Calculated properties

When potassium thorium plutonium selenide (K4ThPu3Se8) in R-3m is calculated with r2SCAN+rVV10, the magnitude of the spin contribution to the plutonium magnetic moment in the presence of SOC is 4.86 Bohr magnetons and the total spin magnetization with SOC is 15.54 μB per formula unit.
When calcium oxalate (CaC2O4) in Pmna is calculated with GW (G0W0@r2SCAN), the calculated minimum direct band gap is 7.40 eV, the quasiparticle weight at the valence band maximum is 0.81 and the Z_CBM is 0.83.